DFT results

Within r²SCAN, La3As2Bi in P-3m1 is found to have a formation energy per atom of -1.65 eV atom⁻¹.

Within PET-OMat-S (machine-learned potential), Pb₃Cd₂S₂Se₃ in R3m, #160 is found to have a formation energy per atom of -0.52 eV atom⁻¹.

GaSeI in C2/m, #12 was studied in vdW-DF3-opt1, where its formation energy per atom equals -0.66 eV atom⁻¹.

ScRhNiLi in F-43m was studied in RPA@r²SCAN, where its formation energy per atom equals -0.40 eV atom⁻¹.